Calculated properties

Ru₂VTa (space group P4/mmm), in the unit cell of ZrVRu₂ by LDA -> net magnetic moment 0.3 μB per atom
ZnPtAgTa (space group I4̄m2) by PET-OMat-S (machine-learned potential) -> shear modulus (Hill average) 25.27 GPa, Young's modulus (Hill average) 72.22 GPa, elastic constant C11 224.7 GPa, elastic constant C12 112.8 GPa, elastic constant C13 172.2 GPa, elastic constant C33 180.6 GPa
SnMnNa₂I₆ (space group R3) by PBEsol+SOC -> computed band gap 1.0 eV
YSr₂S₃ (space group P3̄m1) by OFR2 -> density of states within about 0.2 eV of the Fermi level 0.251 states/eV per atom